Simulation summary

LiMn2Si2Te6 [R3] | r2SCAN | shear modulus: 19 GPa | Young's modulus: 47 GPa
TlSrHfSbO6 [F-43m] | r2SCAN | shear modulus: 106 GPa | Young's modulus: 264 GPa
Pt2CoMn [P2/m, #10] | r2SCAN | shear modulus: 88 GPa | Young's modulus: 228 GPa
Rb2TeSe3 [P2_1/c, #14] | r2SCAN+rVV10 | shear modulus: 7 GPa | Young's modulus: 19 GPa
TiAl2O5 [Amm2, #38] | r2SCAN | shear modulus: 103 GPa | Young's modulus: 267 GPa [expt.: TiAl2O5 (Cmcm): Young's modulus = 17 GPa (ceramic)]
Pt5NiCo3 [Imm2, #44] | r2SCAN | shear modulus: 93 GPa | Young's modulus: 246 GPa
Ru2Ba5O10 [P6_3/mmc, #194] | r2SCAN | shear modulus: 37 GPa | Young's modulus: 97 GPa
Ga2GeSe2 [P3m1, #156] | r2SCAN+rVV10 | shear modulus: 22 GPa | Young's modulus: 54 GPa
NdAgCs2Cl6 [Fm-3m, #225] | r2SCAN+rVV10 | shear modulus: 11 GPa | Young's modulus: 28 GPa
Bi2AgTe4 [R-3m, #166] | LDA | shear modulus: 12 GPa | Young's modulus: 33 GPa
B3AsP2 [P3m1, #156] | r2SCAN+rVV10 | shear modulus: 161 GPa | Young's modulus: 363 GPa
pyrite-type RhSe2 [Pa-3] | r2SCAN+D3 | shear modulus: 58 GPa | Young's modulus: 152 GPa
Al5Mg3BiTe9 [P1, #1] | r2SCAN+rVV10 | shear modulus: 17 GPa | Young's modulus: 44 GPa
OsTe15O48 [R-3, #148] | r2SCAN | shear modulus: 114 GPa | Young's modulus: 255 GPa
C8O15S [P2_1, #4] | r2SCAN+rVV10 | shear modulus: 5 GPa | Young's modulus: 12 GPa
α-ZrSi [Pnma] | r2SCAN | shear modulus: 99 GPa | Young's modulus: 244 GPa